Crystal & Symmetry & Theory & Result \\
\hline
Pb6IrO & P-31m & r2SCAN & theoretical density 11.26 g/cm3; nearest-neighbor distance averaged over all atoms 2.611 angstrom; unit-cell edge length a 5.965 angstrom; lattice constant c 6.946 angstrom; avg. NN distance at the Pb site (2 neighbors) 2.659 angstrom \\
Pb$_{7}$SnSe$_{4}$Te$_{4}$ & Pm & r2SCAN+rVV10 & theoretical density 7.941 g/cm3; nearest-neighbor distance averaged over all atoms 3.083 angstrom; unit-cell edge length a 8.915 angstrom; b lattice parameter 4.453 angstrom; lattice constant c 13.37 angstrom; ∠(a, c) of the conventional cell 109.3 degrees \\